Crystal, Symmetry, Case, experimental value, Functional, Computed direct band gap [eV]
carbon(110) surface, "Fd-3m, cubic", "hydrogen-terminated film, 6.3 Å thick", "bulk C (diamond, Fd-3m): smallest direct gap 7.4 eV (300 K)", r2SCAN meta-GGA, 2.688